cubic perovskite strontium metasilicate, Sb on the Si site, 1 of 8 replaced by WC (remark: doubtful: it includes the strain energy of another functional's geometry) -> substitutional energy 5.95 eV
rhombohedral tricalcium silicate, N on the O site (site 1 of 9), 1 of 15 replaced by SevenNet-l3i5 (machine-learned potential) -> substitutional energy 5.38 eV
scandium tantalate [C2/c, monoclinic], Ti on the Sc site, 1 of 4 replaced by SevenNet-l3i5 (machine-learned potential) -> substitutional energy 2.24 eV
Ge2S5Sc2 [P-3m1, trigonal], Zr on the Sc site, 1 of 8 replaced by SevenNet-0 (machine-learned potential) (remark: doubtful: it includes the strain energy of another functional's geometry) -> substitutional energy 0.62 eV
CdK2O6Se2 [R-3m, rhombohedral], Al on the Se site, 1 of 8 replaced by DFT (PBEsol) (remark: doubtful: two programs disagree under PBEsol) -> substitutional energy -1.23 eV
C5Si3W2 [R3m, rhombohedral], B on the Si site (site 2 of 3), 1 of 12 replaced by optB86b-vdW (remark: doubtful: it includes the strain energy of another functional's geometry) -> substitutional energy 1.32 eV
AsGaIn2Sb2 [P3m1, trigonal], Se on the Sb site (next to 1 Ga and 3 In), 1 of 8 replaced by DFT (PBE) (remark: doubtful: it includes the strain energy of another functional's geometry) -> substitutional energy -0.68 eV
Cs4S4Sn [P-43m, cubic], N on the S site, 1 of 16 replaced by DFT (PBE) -> substitutional energy 4.12 eV
Zn5In [R32], Ga substituting for Zn (9-fold site), 1 in 20 by MACE-MPA-0 (machine-learned potential) -> substitutional energy 0.08 eV
alpha-tin monoxide, F on the O site, 1 of 16 replaced by SevenNet-l3i5 (machine-learned potential) (remark: doubtful: it includes the strain energy of another functional's geometry) -> substitutional energy -0.27 eV
GeN8Si2Sn3 [Pm, monoclinic], Sb on the Si site (site 1 of 2), 1 of 4 replaced by MACE-MPA-0 (machine-learned potential) -> substitutional energy 4.19 eV
ordered Cd0.5Zn0.5O [P3m1, trigonal], In on the Cd site (site 2 of 2), 1 of 8 replaced by DFT (PBEsol) -> substitutional energy -1.43 eV
cubic Laves phase Zn2Zr, Nb on the Zr site, 1 of 8 replaced by DFT (LDA) (remark: doubtful: it includes the strain energy of another functional's geometry) -> substitutional energy 0.47 eV
ClPZr [P3m1, trigonal], S on the Cl site, +2.4% biaxial strain in the (0001) plane, 1/9 doping by PBE+D3(BJ) -> substitutional energy 1.30 eV
C2SiTa [P63mc, hexagonal], P on the C site (next to 3 Si and 1 Ta), 1 of 16 replaced by DFT (PBEsol) -> substitutional energy -0.09 eV
rock-salt rubidium fluoride, K on the Rb site, 1 of 16 replaced by DFT (PBE) -> substitutional energy -0.07 eV
Cd3Hg3Se2Te4 [P1, triclinic], I on the Se site (site 1 of 2), 1 of 4 replaced by r2SCAN+D3(BJ) (remark: doubtful: it includes the strain energy of another functional's geometry) -> substitutional energy 0.52 eV
ordered Ge0.125Si0.875 [P-42m, tetragonal], P on the Ge site, -2.25% biaxial strain in the (001) plane, 1/4 doping by SevenNet-0 (machine-learned potential) -> substitutional energy -0.38 eV
Mo3Se3Te5W [P3m1, trigonal], Bi on the Te site (site 1 of 5), 1 of 15 replaced by MACE-MPA-0 (machine-learned potential) (remark: doubtful: it includes the strain energy of another functional's geometry) -> substitutional energy 1.04 eV
Al12Mg16Sc [I-43m, cubic], Sn on the Mg site (16-fold site), 1 of 16 replaced by PET-OMAD-S (machine-learned potential) -> substitutional energy -0.07 eV
Ga2Al5As7 [P1], Si substituting for Ga, 1 in 4 by PET-OMat-S (machine-learned potential) -> substitutional energy 1.00 eV
Ge2Pt3Zn3 [Pm, monoclinic], Mg on the Zn site (next to 5 Pt and 1 Zn), 1 of 12 replaced by DFT (r2SCAN) (remark: doubtful: it includes the strain energy of another functional's geometry) -> substitutional energy -0.47 eV
Tl [P63/mmc], Sn substituting for Tl, 1 in 36 by PBE+D3(BJ) (remark: doubtful: it includes the strain energy of another functional's geometry) -> substitutional energy 0.00 eV
C15 HfFe2 [Fd-3m], Cu substituting for Fe, 1 in 16 by DFT (PBE) -> substitutional energy 0.75 eV